compound  space group  functional  result
Y₃ScP₄  R3m  r2SCAN  D_calc 3.81 g/cm3; decomposition energy ΔE_d (compound minus competing phases) 220 meV per atom; cohesive energy E_c 5.35 eV/atom
Tl2Sn2TaO5  P4mm  r2SCAN  D_calc 8.24 g/cm3; decomposition energy ΔE_d (compound minus competing phases) 67 meV per atom; cohesive energy E_c 5.02 eV/atom; DOS at the Fermi level 0.08 per eV per atom
ZrTa₅C₂  P4/mmm  r2SCAN  D_calc 13.51 g/cm3; decomposition energy ΔE_d (compound minus competing phases) 174 meV per atom; cohesive energy E_c 7.95 eV/atom; DOS at the Fermi level 0.55 per eV per atom
MgIn₂SiN₄  P2₁/c  r2SCAN  D_calc 5.33 g/cm3; decomposition energy ΔE_d (compound minus competing phases) 58 meV per atom; cohesive energy E_c 4.47 eV/atom
Lu₂RuO₆  P1̄  r2SCAN  D_calc 8.31 g/cm3; decomposition energy ΔE_d (compound minus competing phases) 20 meV per atom; cohesive energy E_c 6.13 eV/atom
CrAgGe₂  Pmm2  r2SCAN  D_calc 6.58 g/cm3; decomposition energy ΔE_d (compound minus competing phases) 56 meV per atom; cohesive energy E_c 3.48 eV/atom; DOS at the Fermi level 0.14 per eV per atom
MnAlO₂  R3̄m  r2SCAN  D_calc 4.62 g/cm3; decomposition energy ΔE_d (compound minus competing phases) 105 meV per atom; cohesive energy E_c 5.59 eV/atom
NiSnSb₂S₆  P1̄  r2SCAN+rVV10  D_calc 4.51 g/cm3; decomposition energy ΔE_d (compound minus competing phases) 44 meV per atom; cohesive energy E_c 3.62 eV/atom
TiSO₄  Fmm2  r2SCAN+U+rVV10  D_calc 2.49 g/cm3; decomposition energy ΔE_d (compound minus competing phases) 94 meV per atom
In₅Ge₃  P2₁/c  r2SCAN  D_calc 6.43 g/cm3; cohesive energy E_c 2.93 eV/atom; DOS at the Fermi level 0.32 per eV per atom
SrLaVO₄  Cc  r2SCAN  D_calc 6.02 g/cm3; decomposition energy ΔE_d (compound minus competing phases) -14 meV per atom; cohesive energy E_c 6.33 eV/atom
Ba₄CuN₃  C2/m  r2SCAN  D_calc 4.93 g/cm3; decomposition energy ΔE_d (compound minus competing phases) 182 meV per atom; cohesive energy E_c 3.70 eV/atom
B₅C₃₈N₅  Cm  r2SCAN  D_calc 2.17 g/cm3; decomposition energy ΔE_d (compound minus competing phases) 47 meV per atom; cohesive energy E_c 7.41 eV/atom
Ti₂AuGa  Cmcm  r2SCAN  D_calc 9.21 g/cm3; decomposition energy ΔE_d (compound minus competing phases) -12 meV per atom; cohesive energy E_c 4.42 eV/atom; DOS at the Fermi level 0.42 per eV per atom
CaNiSnN₂  P4/nmm  r2SCAN  D_calc 4.79 g/cm3; decomposition energy ΔE_d (compound minus competing phases) 218 meV per atom; cohesive energy E_c 4.21 eV/atom; DOS at the Fermi level 0.59 per eV per atom
NiCoMoS4  I-42d  r2SCAN+rVV10  D_calc 5.07 g/cm3; decomposition energy ΔE_d (compound minus competing phases) 61 meV per atom; cohesive energy E_c 4.69 eV/atom; DOS at the Fermi level 0.36 per eV per atom